ZrTiNb2Si8 [C222] was studied in revTPSS (remark: doubtful: it includes the strain energy of another functional's geometry), where its energy of mixing from TiNbSi4 and ZrNbSi4 in the F222 structure equals 2.685 meV/atom.